When a disordered solid solution of Gd₀.₃₇₅Y₀.₆₂₅NbO₄ (C2/c) is calculated with DFT (r2SCAN), the heat of mixing is 0.6 meV per atom and the net magnetic spin moment μ_spin is 0.00 μ_B/atom.

We ran r2SCAN+rVV10 on a disordered solid solution of Cd₀.₇₅Mn₀.₂₅Se (F-43m) and found that its heat of mixing is 4.7 meV per atom, its symmetric Margules parameter W is 0.050 eV per shared site, its net magnetic spin moment μ_spin is 0.00 μ_B/atom and its (V − V_Vegard)/V_Vegard is 0.1 %.

We ran DFT (r2SCAN) on a disordered solid solution of La₃Ir₀.₅Ta₀.₅O₇ (Cmcm) and found that its heat of mixing is 0.8 meV per atom, its symmetric Margules parameter W is 0.036 eV per shared site and its net magnetic spin moment μ_spin is 0.00 μ_B/atom.

When a disordered solid solution of Ni₀.₈₇₅Mg₀.₁₂₅TiO₃ (R-3) is calculated with r2SCAN+U, the heat of mixing is -0.6 meV per atom and the net magnetic spin moment μ_spin is 0.00 μ_B/atom.